Computed values

According to LDA, neutral Ru_B (6-fold site) in Ru2B3 (space group P63/mmc, #194) (40-atom cell, B-rich) has an E_form of 8.2 eV. At the MACE-MPA-0 (machine-learned potential) level, neutral Mg_i in wurtzite MgO (space group P63mc, #186) (36-atom cell, O-rich) shows an E_form of 8.7 eV. At the r2SCAN level, neutral Cd_i in CdAs2 (space group I4122, #98) (24-atom cell, As-rich) shows an E_form of 1.7 eV. At the PBEsol level, neutral V_Sn in D019 SnNi3 (24-atom cell, Sn-rich) shows an E_form of 3.6 eV. At the PBE level, a neutral W vacancy (site 3 of 3) in HfWN2 (space group P3) (36-atom cell, from the pure elements) shows an E_form of 1.3 eV. According to PBE, a neutral Si-on-Co antisite in CoNiSi4 (space group P4/mmm) (24-atom cell, from the pure elements) (remark: doubtful: it includes the strain energy of another functional's geometry) has an E_form of 3.8 eV. At the PBEsol level, neutral V_Ti in β-TiCl3 (24-atom cell, Ti-rich) (remark: doubtful: it includes the strain energy of another functional's geometry) shows an E_form of 2.6 eV. According to PET-OMat-S (machine-learned potential), neutral V_In (site 1 of 2) in AlGaIn2N4 (space group I-4, #82) (32-atom cell, from the pure elements) (remark: doubtful: the cell isn't fully relaxed) has an E_form of 5.1 eV. According to PBE, a neutral Zr vacancy in Ba2ZrTiO6 (space group Fm-3m) (40-atom cell, from the pure elements) has an E_form of 14.8 eV. According to SevenNet-l3i5 (machine-learned potential), neutral V_As in GaTa2Sc2As (space group F222, #22) (36-atom cell, from the pure elements) has an E_form of 3.4 eV. At the rVV10 level, neutral V_Se (site 3 of 3) in SnGe3SSe3 (space group Pm, #6) (32-atom cell, from the pure elements) shows an E_form of 2.2 eV. According to MACE-MPA-0 (machine-learned potential), neutral O_i in B27 TiSi (32-atom cell, Si-rich) has an E_form of -1.7 eV. At the PET-OMat-S (machine-learned potential) level, neutral V_Ta (next to 4 S and 3 Se) in Ta2PdS3Se3 (space group Cm, #8) (27-atom cell, from the pure elements) (remark: doubtful: it includes the strain energy of another functional's geometry) shows an E_form of 5.7 eV. At the PET-OMat-S (machine-learned potential) level, a neutral Li interstitial in InGaAl4P6 (space group C222) (24-atom cell, from the pure elements) shows an E_form of -0.2 eV. According to PBE, a neutral Mn vacancy in Ba2MnO3 (space group C2/c) (24-atom cell, from the pure elements) (remark: not the ground state; doubtful) has an E_form of 0.2 eV. At the LAK level, a neutral O interstitial in RuGe (space group Pm-3m) (32-atom cell, Ru-rich) (remark: doubtful: it includes the strain energy of another functional's geometry) shows an E_form of 2.1 eV.